Task: estimate the PBEsol result for W randomly substituted for Rh in elemental rhodium (Rh) [Fm-3m] (12.0 per 100 lattice sites).
Answer: typical dNN(W–W) 2.85 Å, typical distance d(W–Rh) to the closest Rh atom 2.61 Å and typical dNN(Rh–Rh) 2.65 Å